Simulation summary

an extra Ta atom in amorphous SiO2, charge +3, mean over cells' lowest sites | r2SCAN (remark: this method missed its lab check; a learned potential made the glass) | shortest Ta–X distance (X = any atom) 1.81 Å
reaction Co(acac)3* → Co(CH3C(O)CHC(CH2)O)(acac)2* + H* on Si-terminated CoSi2(111) precovered with 2.0 N(CH3)2 per nm², 1.49 nm² cell, acac: acetylacetonate | harmonic transition-state theory on r²SCAN+rVV10//rev-vdW-DF2 (remark: the same calculation in rev-vdW-DF2 missed its lab check on clean surfaces' barriers; may be too fast, as any rise to the separated fragments isn't counted) | base-10 logarithm of the forward reaction rate constant in s⁻¹ at 200 °C -1.3 | base-10 logarithm of the forward reaction rate constant in s⁻¹ at 300 °C 0.9 | base-10 logarithm of the forward reaction rate constant in s⁻¹ at 400 °C 2.4 | log10 γ (reaction probability per gas-phase collision with the surface, no blocking by the layer, 300 °C) -9.9